First-principles data

1. Ca3Ir4Sn4 (I-42m): PBEsol electronic DOS in a window of about ±0.4 eV centered on the Fermi energy 0.466 states/eV per atom
2. Cu4GaTe5 (Cm), neutral Te-site vacancy (site 3 of 5), 30 atoms per supercell, pure elements as reference: LDA (remark: doubtful: it includes the strain energy of another functional's geometry) energy of formation 1.69 eV
3. RuIr7 (Fm-3m), Pt dopant on an Ir site (next to 12 Ir), sublattice concentration 1/28: r2SCAN electronic DOS in a window of about ±0.4 eV centered on the Fermi energy 0.921 states/eV per atom
4. 211 MAX phase Ti2AlC, Au dopant on a Ti site, sublattice concentration 1/16: vdW-DF3-opt2 electronic DOS in a window of about ±0.4 eV centered on the Fermi energy 0.499 states/eV per atom